At the MACE-MPA-0 (machine-learned potential) level, Z-phase TaCrN (P4/nmm) (+0.75% biaxial strain in the (001) plane) shows a lowest ω_opt(Γ) (< 0 if imaginary) of 71.29 cm-1. According to LDA, CsCuCl2 (cesium copper chloride) (P4/nmm) has an average volume per atom of 24.7 Å³/atom. According to HSE06, CaMgGe (calcium magnesium germanide) (P4/nmm) (remark: without LO-TO splitting) has a highest phonon wavenumber at q = 0 (without LO–TO splitting) of 297 cm-1. At the HSE06 level, ordered LiBa0.5Ca0.5As (P-3m1) (remark: without LO-TO splitting) shows a highest phonon wavenumber at q = 0 (without LO–TO splitting) of 390 cm-1. According to SevenNet-0 (machine-learned potential), TaRu5Si4 (tantalum ruthenium silicide) (P4/mmm) ((110) biaxial strain, ε = -1.5%) has a lowest ω_opt(Γ) (< 0 if imaginary) of 45.86 cm-1. At the GW (G0W0 from HSE06) level, Rb2NaAlCl6 (rubidium sodium aluminum chloride) (Fm-3m) shows a photon energy at which the absorption coefficient reaches 10 μm⁻¹ of 9.183 eV, a R(589 nm) of 5.274 %, a real part of the complex refractive index at 589 nm of 1.596, a k (589 nm) of 0.000, a real part of the complex refractive index at 193 nm of 1.727 and a k (193 nm) of 0.000. At the HSE06+D3(BJ) level, Hf3 Pt1 Se6 Te2 (P2/m) shows an average volume per atom of 24.2 Å³/atom. According to rev-vdW-DF2, Ta4WRu intermetallic (P4/mmm) has a mean density of states in a window of roughly ±0.2 eV centred on EF of 0.513 states/eV per atom.